DFT results

- transition state in the aqueous cleavage of the Ge-Ge bond of Ge(GeH3)(OH)2-GeH3 (a cluster model of germanium) by water, 1 further explicit water, in pure water, direct path with no adduct; at this point: Ge-O forms, Ge-Ge breaks and H transfer: ωB97M-V/SMD//B3LYP-D4 Wiberg bond order (WBO) of the germanium–germanium bond to the leaving group 0.20, charge of the central Ge in Knizia's intrinsic atomic orbital scheme 1.27 e, q_IAO(leaving Ge) -0.36 e, Ge-O Wiberg bond order (forming bond) 0.49